{"compound": "the gas-phase dissociative ionization e⁻ + NbS2 → NbS + S⁺ + 2 e⁻", "method": "r²SCAN-D4//ωB97X-D3(BJ)", "remark": "not checked against measurements", "0 K thermochemical limit for the reaction [eV]": 15.43}
{"compound": "InGaZnO4 (amorphous)", "system": "O atom (neighbours Ga at 1.88 Å (which has 5 O), Zn at 1.96 Å (3 O), In at 2.07 Å (4 O); 2.64 Å from the defect) at an O vacancy (charge +1; the missing O was bonded to 1 In, 1 Ga and 1 Zn; nearest metals Ga at 1.7 Å, Zn at 2.1 Å, In at 2.2 Å, Zn at 2.8 Å and Zn at 3.0 Å)", "method": "LAK on r²SCAN geometries", "remark": "not checked against measurements; a learned potential made the glass; this form is never the stable one in HSE06", "¹⁷O Fermi contact term [MHz]": -19.7, "smallest-magnitude principal value of the ¹⁷O hyperfine tensor [MHz]": -9.4, "oxygen-17 principal hyperfine parameter A of intermediate magnitude [MHz]": -9.9, "¹⁷O hyperfine principal value (largest in magnitude) [MHz]": -39.7}
{"compound": "Si36N22C28H54 model of a-SiCN:H at 39 at% H", "system": "one Ar atom, at the bottleneck of one simulation cell, in a ring of 13 Si, 10 C and 3 N atoms, centered 1.73 Å from the nearest atom of the unperturbed glass, shortest contact Ar–H 2.40 Å", "method": "r²SCAN on r²SCAN+rVV10 geometries", "remark": "not checked against measurements; the glass is a bond-switching model; the top is approximate, as no saddle converged", "activation energy of permeability (peak of the lowest-barrier path across the glass, gas-phase reference) [eV]": 0.83, "ETS − E_min for diffusion (TS: highest point of the easiest path through the glass, min: lowest-energy site) [eV]": 0.87}
{"compound": "zinc-blende gallium monophosphide", "system": "H(i) diffusion, path: the lowest for long-range travel, charge -1", "method": "r²SCAN", "remark": "not checked against measurements", "lowest principal value of the elastic dipole difference, saddle point minus orientation-averaged ground state (positive = expansive) [eV]": -5.6, "intermediate principal component of the activation elastic dipole, saddle point minus orientation-averaged ground state (positive if it expands the crystal) [eV]": 2.5, "largest principal value of the saddle-point elastic dipole tensor relative to the orientationally averaged ground-state dipole tensor (positive for lattice expansion) [eV]": 2.5}
{"compound": "bare AlN(000-1)-2×2 surface with Al adatoms", "system": "reaction SiH4(g) → SiH3* + H* (dissociative adsorption; SiH3 goes to the Al adatom and H to the N rest atom) at an adatom and the nearest rest atom (bare Al and bare N), 1.00 nm² slab cell", "method": "transition-state theory on RPBE//r²SCAN+rVV10", "remark": "r2SCAN+rVV10 missed its lab check on barriers; a lower path may exist", "log10 of the gas-surface reaction rate in s⁻¹ per free site at a reactant gas pressure of 1 Torr and 1100 °C": 3.3, "log10 of the gas-surface reaction rate in s⁻¹ per free site at a reactant gas pressure of 1 Torr and 1350 °C": 3.4, "log10 of the gas-surface reaction rate in s⁻¹ per free site at a reactant gas pressure of 1 Torr and 1600 °C": 3.5}
{"compound": "C (interstitial) at a grain boundary in RuAl (CsCl prototype, symmetric tilt, Σ5 (310)[001])", "system": "GB solute coverage = 3.55 atoms nm⁻²", "method": "r²SCAN", "remark": "the solute changed the boundary's structure", "d_min(C-Ru) [Å]": 1.97, "d_min(C-Al) [Å]": 2.29, "solute-induced expansion normal to the boundary (relative to the clean boundary) [Å]": 0.18}
{"compound": "unsupported 8-cation-layer slab model of the (01-12) surface of α-Al2O3 (corundum, R-3c)", "system": "indexed on a 4.8 × 4.8 × 13.0 Å cell, 2×2 cell, bare, doped with 1 Y for Al per 97 Å² cell, dopants in the outermost cation layer", "method": "r²SCAN on r²SCAN+rVV10 geometries", "remark": "the same calculation in r2SCAN+rVV10 missed its lab check", "energy change on moving Y from the middle of the film to this layer (negative if favorable) [eV per Y]": -2.533}
{"compound": "Bi2Ge3Te6", "space_group": "R3m", "system": "structure optimized with r2SCAN", "method": "PBEsol + Boltzmann transport with a constant mean free path", "remark": "not checked against measurements; without dispersion, so weakly bound layers or chains may lie too far apart; it has a gap, or nearly one, in some functional, so may be no metal", "transverse ordinary magnetoresistance Δρ/ρ0 (three-axis mean, B × mean free path = 100 T·nm) [%]": 5.0, "transverse ordinary magnetoresistance Δρ/ρ0 (three-axis mean, B × mean free path = 1000 T·nm) [%]": 110, "orbital Δρ∥/ρ0 averaged over three axes at Bℓ = 100 T·nm [%]": 1.5, "orbital Δρ∥/ρ0 averaged over three axes at Bℓ = 1000 T·nm [%]": 24}
{"compound": "isolated neutral V–Xe atom pair", "system": "lowest electronic state found, unrestricted calculation", "method": "scalar-relativistic r²SCAN", "number of spin-up minus spin-down electrons with the atoms 1.3 Å apart": 5, "number of spin-up minus spin-down electrons with the atoms 1.4 Å apart": 5, "number of spin-up minus spin-down electrons with the atoms 1.5 Å apart": 5, "number of spin-up minus spin-down electrons with the atoms 1.6 Å apart": 5, "number of spin-up minus spin-down electrons with the atoms 1.8 Å apart": 5, "number of spin-up minus spin-down electrons with the atoms 2 Å apart": 5}
{"compound": "c-boron monophosphide", "system": "copper at an interstitial site, in the q = +1 charge state", "method": "r²SCAN + T-matrix", "remark": "not checked against measurements", "phonon frequency at the scattering resonance [THz]": 3.7}
{"compound": "excess Ga atom in non-crystalline WN", "system": "starting positions at the largest voids, after relaxation, mean over sites", "method": "RPBE on r²SCAN geometries", "remark": "the same calculation in r2SCAN missed its lab check; a learned potential made the glass; some hops end in hardly any well; the glass settled further at some sites; a lower path may be missing; other atoms move most in some hops; single hops understate the barrier to diffusion", "energy barrier of the most facile single hop [eV]": 1.66, "solution energy at the saddle point of the lowest-barrier hop, relative to bulk Ga [eV]": 2.67}
{"compound": "hexafluoroacetylacetone (enol) adsorbed on bare Cu2O(111)", "system": "coverage 0.81 per nm², reacted: split into C5HO2F6 (on Cu) and H (on O), 1 O-H bond opened", "method": "r²SCAN+rVV10", "remark": "not checked against measurements; other products may be lower", "reactive adsorption energy relative to the gas-phase molecule (negative = exothermic) [eV]": -1.76}
{"compound": "amorphous HfO2 surface bearing 6.7 OH groups per nm²", "system": "reaction O-H* + SiH4 → O-SiH3* + H2, lateral cell area: 1.19 nm²", "method": "r²SCAN+rVV10", "remark": "one patch of a glass that a learned potential made", "final-state (FS) bond length of the new Si–O bond [Å]": 1.67}
{"compound": "amorphous oxide of In and Ga in the atomic ratio 2:1", "system": "H atom (neighbours Ga at 1.60 Å (which has 3 O), Ga at 2.05 Å (4 O); nearest O at 2.52 and 2.69 Å) at an O vacancy holding one H (charge 0; as H on metal; the missing O was bonded to 2 In and 2 Ga; nearest metals Ga at 1.9 Å, Ga at 2.1 Å, In at 2.2 Å, In at 2.6 Å and Ga at 3.4 Å)", "method": "LAK on r²SCAN geometries", "remark": "a learned potential made the glass; it may ionize in a larger cell; this form is never the stable one in HSE06", "integrated s spin density within the atom's PAW sphere [electrons]": 0.007}
{"compound": "Cu_Al at the Σ5 (310)[001] STGB of CsCl-type NiAl", "system": "one impurity atom per 0.78 nm²", "method": "r²SCAN", "remark": "not checked against measurements; the host has moments that may be an artifact", "change in Griffith work of interfacial separation per solute atom (Rice-Wang, negative if embrittling), solute kept at the site where cleavage finds it [eV]": 0.57, "solute-induced change in work of separation, without solute migration to a more stable surface site [J m-2]": 0.12, "E(solute at its as-cleaved free-surface site) − E(solute substituted in bulk NiAl) [eV]": 0.05}
{"compound": "gaseous Si(OMe)3", "system": "name: trimethoxosilicon", "method": "binary-encounter-Bethe (BEB) theory on Hartree-Fock orbitals with an ωB97M-V threshold", "remark": "not checked against measurements", "total electron ionization cross section at 8 eV [Å²]": 0.0612, "total electron ionization cross section at 10 eV [Å²]": 0.327, "total electron ionization cross section at 12 eV [Å²]": 0.561, "total electron ionization cross section at 15 eV [Å²]": 1.57, "total electron ionization cross section at 20 eV [Å²]": 4.26, "total electron ionization cross section at 30 eV [Å²]": 9.16}